Relaxed structures from a DFT study of the reaction CH3* → CH2* + H* (decomposition of an adsorbed fragment; the group's H moves to a surface P atom that is three or more bonds from its site, and its C atom bonds to a surface In atom that is two bonds from its site) at two bonded surface atoms (In-CH3 and P-H) on otherwise clean InP(110)

They can include metastable forms and reference structures, such as a clean host or a free molecule. Learned potentials proposed many of the starting structures, and made any amorphous part.

A slab (CH16In30P30), relaxed in r2SCAN+rVV10 with the first 24 atoms held:
77
Lattice="12.4857 0 0 0 11.7716 0 0 0 25" pbc="T T F"
H 0 1.01 6
H 4.162 1.01 6
H 8.324 1.01 6
H 0 6.896 6
H 4.162 6.896 6
H 8.324 6.896 6
H 2.081 3.589 6.261
H 6.243 3.589 6.261
H 10.405 3.589 6.261
H 2.081 9.475 6.261
H 6.243 9.475 6.261
H 10.405 9.475 6.261
In 0 0 7.429
In 4.162 0 7.429
In 8.324 0 7.429
P 2.081 4.414 7.429
P 6.243 4.414 7.429
P 10.405 4.414 7.429
In 0 5.886 7.429
In 4.162 5.886 7.429
In 8.324 5.886 7.429
P 2.081 10.3 7.429
P 6.243 10.3 7.429
P 10.405 10.3 7.429
P -0.001 1.387 9.536
P 4.163 1.385 9.536
P 8.322 1.394 9.528
In 2.083 2.857 9.463
In 6.24 2.867 9.479
In 10.404 2.865 9.48
P 0 7.287 9.524
P 4.163 7.264 9.546
P 8.322 7.274 9.536
In 2.093 8.75 9.481
In 6.237 8.746 9.476
In 10.398 8.752 9.476
P 2.085 4.326 11.551
P 6.244 4.306 11.588
P 10.401 4.306 11.596
In 4.179 5.799 11.625
In 8.318 5.793 11.592
In 12.477 5.791 11.56
P 2.085 10.179 11.605
P 6.25 10.182 11.591
P 10.392 10.196 11.585
In 0.001 11.659 11.577
In 4.169 11.661 11.58
In 8.315 11.686 11.579
In 2.097 2.825 13.615
P 12.484 7.313 13.626
P 4.18 1.384 13.668
P 8.291 1.413 13.654
P 12.482 1.39 13.661
In 10.39 2.85 13.732
P 4.176 7.21 13.726
P 8.315 7.258 13.692
In 6.214 8.731 13.734
In 10.379 8.758 13.729
In 6.214 2.934 13.771
In 2.141 8.73 13.758
In 12.316 5.462 15.285
In 4.168 11.259 15.327
In 8.317 11.287 15.3
In 12.483 11.253 15.303
In 8.292 5.36 15.366
P 2.131 4.453 15.604
In 4.388 5.859 15.92
P 6.242 4.116 16.006
P 10.383 4.105 15.993
P 2.077 10.034 15.973
P 6.253 10.026 15.959
P 10.394 10.034 15.954
H 1.921 3.553 16.68
C 4.118 7.027 17.723
H 3.205 7.617 17.652
H 4.967 7.698 17.85
H 4.058 6.35 18.575

A slab (CH16In30P30), relaxed in r2SCAN+rVV10 with the first 24 atoms held:
77
Lattice="12.4857 0 0 0 11.7716 0 0 0 25" pbc="T T F"
H 0 1.01 6
H 4.162 1.01 6
H 8.324 1.01 6
H 0 6.896 6
H 4.162 6.896 6
H 8.324 6.896 6
H 2.081 3.589 6.261
H 6.243 3.589 6.261
H 10.405 3.589 6.261
H 2.081 9.475 6.261
H 6.243 9.475 6.261
H 10.405 9.475 6.261
In 0 0 7.429
In 4.162 0 7.429
In 8.324 0 7.429
P 2.081 4.414 7.429
P 6.243 4.414 7.429
P 10.405 4.414 7.429
In 0 5.886 7.429
In 4.162 5.886 7.429
In 8.324 5.886 7.429
P 2.081 10.3 7.429
P 6.243 10.3 7.429
P 10.405 10.3 7.429
P 0.007 1.371 9.544
P 4.165 1.374 9.541
P 8.325 1.389 9.538
In 2.085 2.849 9.459
In 6.243 2.856 9.469
In 10.412 2.854 9.477
P 4.163 7.29 9.52
P 8.323 7.268 9.541
P 12.474 7.299 9.526
In 2.086 8.758 9.484
In 6.251 8.755 9.48
In 10.379 8.768 9.488
P 2.098 4.323 11.539
In 0.003 5.782 11.545
P 6.243 4.297 11.559
P 10.414 4.299 11.589
In 4.195 5.809 11.566
In 8.321 5.762 11.583
P 2.1 10.154 11.632
P 6.259 10.176 11.612
P 10.355 10.227 11.601
In 0.005 11.632 11.584
In 4.179 11.657 11.594
In 8.273 11.756 11.645
In 2.076 2.777 13.578
P 0.008 7.294 13.623
P 4.206 1.406 13.668
P 12.45 1.371 13.656
P 8.19 1.535 13.74
In 10.369 2.869 13.734
P 4.222 7.142 13.719
P 8.334 7.208 13.686
In 6.241 8.697 13.741
In 10.375 8.747 13.712
In 2.17 8.667 13.778
In 6.121 3.161 13.89
In 12.391 5.43 15.27
In 0.005 11.226 15.289
In 4.164 11.251 15.289
In 8.299 11.313 15.288
In 4.745 5.258 15.451
P 2.208 4.4 15.579
In 8.496 5.621 15.66
P 6.249 10.024 15.949
P 10.374 10.041 15.928
P 10.468 4.075 16.002
P 2.092 10.011 15.968
H 2.001 3.46 16.622
H 5.213 7.202 17.264
C 5.412 6.131 17.351
P 7.177 5.902 17.78
H 7.182 4.494 17.995
H 4.8 5.735 18.164

A slab (CH16In30P30), relaxed in r2SCAN+rVV10 with the first 24 atoms held:
77
Lattice="12.4857 0 0 0 11.7716 0 0 0 25" pbc="T T F"
H 0 1.01 6
H 4.162 1.01 6
H 8.324 1.01 6
H 0 6.896 6
H 4.162 6.896 6
H 8.324 6.896 6
H 2.081 3.589 6.261
H 6.243 3.589 6.261
H 10.405 3.589 6.261
H 2.081 9.475 6.261
H 6.243 9.475 6.261
H 10.405 9.475 6.261
In 0 0 7.429
In 4.162 0 7.429
In 8.324 0 7.429
P 2.081 4.414 7.429
P 6.243 4.414 7.429
P 10.405 4.414 7.429
In 0 5.886 7.429
In 4.162 5.886 7.429
In 8.324 5.886 7.429
P 2.081 10.3 7.429
P 6.243 10.3 7.429
P 10.405 10.3 7.429
P 4.155 1.397 9.53
P 8.329 1.39 9.534
In 2.06 2.858 9.475
In 6.249 2.853 9.463
In 10.419 2.857 9.475
P 4.159 7.273 9.535
P 8.331 7.279 9.526
P 12.483 7.275 9.534
In 6.245 8.744 9.472
In 2.078 8.753 9.479
In 10.407 8.763 9.485
P 0 1.369 9.555
P 2.079 4.311 11.599
P 6.268 4.302 11.568
P 10.399 4.275 11.61
In 4.182 5.758 11.563
In 8.344 5.797 11.572
In 12.462 5.775 11.569
P 2.06 10.209 11.578
P 6.246 10.199 11.572
P 10.403 10.214 11.58
In 4.16 11.664 11.563
In 8.327 11.685 11.593
In 12.465 11.723 11.684
P 4.189 1.398 13.648
In 2.016 2.727 13.621
P 4.166 7.283 13.617
P 8.37 7.308 13.632
P 12.447 7.344 13.618
P 8.32 1.329 13.718
In 10.451 2.757 13.722
In 6.282 2.857 13.691
In 6.269 8.749 13.698
In 2.082 8.776 13.703
In 10.423 8.924 13.807
P 12.482 1.244 13.862
In 8.271 5.4 15.24
In 12.049 5.527 15.238
In 4.265 11.274 15.29
In 8.357 11.185 15.411
In 4.464 5.663 15.474
P 1.957 10.366 15.7
P 1.638 4.16 15.808
P 6.284 4.081 15.948
P 10.242 4.076 15.975
P 6.231 9.951 15.975
P 10.431 10.036 16.044
In 12.227 0.27 16.506
H 1.089 3.164 16.66
H 2.343 9.418 16.69
C 2.802 5.148 16.805
H 2.298 5.996 17.265
H 3.254 4.52 17.574
